First-principles data

r2SCAN+rVV10 run on rhombohedral Bi₃SbTe₆ (No. 166), Mo interstitial, an ordered alloy finished: distance from the Mo atom to its nearest neighbour, Te (charge +3) = 2.84 Å